crystal, space group, system, method, remark, result
NbCo4Al3, "P4/mmm, #123", -, RPA@PBEsol, doubtful: it includes the strain energy of another functional's geometry, E_f -0.39 eV per atom
MnCoIn, I4mm, -, rMS-RPBEl, -, total magnetic moment per atom 1.71 μB/atom
MgCdZn2O4, "Pmm2, #25", -, r²SCAN, -, electron band mass 0.22 m_0
In3BN2As2, "Pmm2, #25", -, GGA-PBEsol, -, average DOS within approximately ±0.2 eV of the Fermi level 0.392 states/eV per atom
Ba3Ga2O6, "R-3c, #167", -, HSE, -, D_calc 5.401 g/cm3; average nearest-neighbor distance 2.008 Å; unit cell dimension a 10.29 Å; unit-cell edge length c 13.03 Å; mean Ba-site bond distance (CN = 10) 2.947 Å
Nb6InGa, Pm-3, -, PBEsol+DMFT, -, calculated electronic band gap 0.00 eV
TiVInC, "P6_3mc, #186", -, MVS, -, calculated electronic band gap 0.00 eV
tetragonal tungsten bronze K3Li2Nb5O15, "P4/mbm, #127", under biaxial strain of -1.5% in the (110) plane, HSE, -, cell volume per atom 12.3 Å³/atom